DFT results

At the r²SCAN+rVV10 level, bilayer AgNH3Br shows a W_sep of 0.314 J m⁻², a shear stiffness of 14.9 GPa/nm and a van der Waals gap (nucleus to nucleus) of 0.971 angstrom. At the r²SCAN+rVV10 level, Pnma Pd3B(001) on P43212 Cu2S(100) (remark: this method failed a lab check: work of separation) shows an ideal work of separation of 1.54 J m⁻². According to r²SCAN+rVV10, P-3m1 CaZn2As2(10-11) on I4/mmm Ca2ZnN2(110) has an ideal work of separation of 0.862 J m⁻², a minimum interfacial distance of 2.06 angstrom and a dipole potential step across the interface of 0.798 eV. According to r²SCAN+rVV10, Fd-3m ZnAl2S4(100) on Ia-3 Sc2O3(100) has an ideal work of separation of 1.82 J m⁻², a minimum interfacial distance of 1.79 angstrom and a dipole potential step across the interface of 1.52 eV. At the r²SCAN+rVV10 level, P63/mmc Mg(0001) on R-3m RbTbSe2(10-14), fit 2 (remark: this method failed a lab check: work of separation) shows an ideal work of separation of 0.425 J m⁻². At the r²SCAN+rVV10 level, CuInSe2(101) grown on K2O(110) shows an ideal work of separation of 1.08 J m⁻², a minimum interfacial distance of 1.76 angstrom and a dipole potential step across the interface of 2.14 eV. According to r²SCAN+rVV10, P63/mmc Zr(0001) on P4/mmm FePt(001), fit 2 has an ideal work of separation of 5.33 J m⁻², a minimum interfacial distance of 2.68 angstrom and a work function difference (Zr minus FePt) of -0.788 eV. At the r²SCAN+rVV10 level, P4/nmm BaHBr(001) on C2/m CuNbO3(110) shows an ideal work of separation of 0.683 J m⁻², a minimum interfacial distance of 2.57 angstrom and a dipole potential step across the interface of -0.469 eV. According to r²SCAN+rVV10, Pnnm NiSb2(010) on Im-3m Ta(110), fit 2 has an ideal work of separation of 2.61 J m⁻², a minimum interfacial distance of 2.65 angstrom and a work function difference (NiSb2 minus Ta) of -0.393 eV. According to r²SCAN+rVV10, Ca5P3O12F(11-20) grown on InGaN2(110) [wurtzite (10-10)] has an ideal work of separation of 1.13 J m⁻², a minimum interfacial distance of 2.07 angstrom and a dipole potential step across the interface of -0.726 eV. According to r²SCAN+rVV10, Fm-3m Co2MnGe(110) on Fm-3m Rb2Se(110) (remark: this method failed a lab check: work of separation) has an ideal work of separation of 0.901 J m⁻². At the r²SCAN+rVV10 level, Li(110) grown on Hf5Te4(110) shows an ideal work of separation of 0.999 J m⁻², a minimum interfacial distance of 2.60 angstrom and a work function difference (Li minus Hf5Te4) of -0.226 eV. According to r²SCAN+rVV10, Zr3O(0001) grown on MgBr2(0001), fit 2 (remark: this method failed a lab check: work of separation) has an ideal work of separation of 0.226 J m⁻². At the r²SCAN+rVV10 level, Li(100) grown on MgAu(100), fit 4 shows an ideal work of separation of 2.32 J m⁻², a minimum interfacial distance of 2.57 angstrom and a work function difference (Li minus MgAu) of -1.71 eV. According to r²SCAN+rVV10, Cu(111) grown on ScAl3(111) has an ideal work of separation of 3.04 J m⁻², a minimum interfacial distance of 2.39 angstrom and a work function difference (Cu minus ScAl3) of 0.573 eV. At the r²SCAN+rVV10 level, Au(111)/La2SiO5(100) (remark: this method failed a lab check: a work of adhesion's change between two substrates) shows an ideal work of separation of 0.790 J m⁻², an interfacial work of adhesion (bounded above by 2γ of the metal) of 0.794 J m⁻² and a contact angle θ of 111 deg. At the r²SCAN+rVV10 level, t-ZrO2(101) grown on Ba2Bi2O5(100) shows an ideal work of separation of 1.06 J m⁻², a minimum interfacial distance of 2.00 angstrom and a dipole potential step across the interface of 1.24 eV. According to r²SCAN+rVV10, I4/mmm Sr2TiO4(001) on P21/m HfSe3(001) has an ideal work of separation of 0.376 J m⁻², a minimum interfacial distance of 3.28 angstrom and a dipole potential step across the interface of -0.560 eV. At the r²SCAN+rVV10 level, TiAl(101)/SrF2(111) (remark: this method failed a lab check: a work of adhesion's change between two substrates) shows an ideal work of separation of 0.680 J m⁻², an interfacial work of adhesion (bounded above by 2γ of the metal) of 0.684 J m⁻² and a contact angle θ of 132 deg. According to r²SCAN+rVV10, Ca2SiO4(110) grown on BaAgSb(10-12) has an ideal work of separation of 0.954 J m⁻², a minimum interfacial distance of 2.48 angstrom and a dipole potential step across the interface of -2.88 eV. At the r²SCAN+rVV10 level, YF3(101) grown on BiF3(101) shows an ideal work of separation of 1.48 J m⁻², a minimum interfacial distance of 2.24 angstrom and a dipole potential step across the interface of -0.182 eV. According to r²SCAN+rVV10, Pt(111) grown on Ti5Al2C3(0001) has an ideal work of separation of 6.19 J m⁻², a minimum interfacial distance of 2.46 angstrom and a work function difference (Pt minus Ti5Al2C3) of 0.963 eV. According to r²SCAN+rVV10, RuO2(110) grown on Cu(111), fit 3 has an ideal work of separation of 1.97 J m⁻², a minimum interfacial distance of 1.87 angstrom and a work function difference (RuO2 minus Cu) of 0.589 eV. At the r²SCAN+rVV10 level, RbF(100) grown on AlInN2(100) [wurtzite (11-20)] shows an ideal work of separation of 1.09 J m⁻², a minimum interfacial distance of 1.90 angstrom and a dipole potential step across the interface of -5.84 eV.